Calculated properties

At the r²SCAN level, SrMgPt (P-62m, no. 189) shows a D(EF) of 0.32 per eV per atom.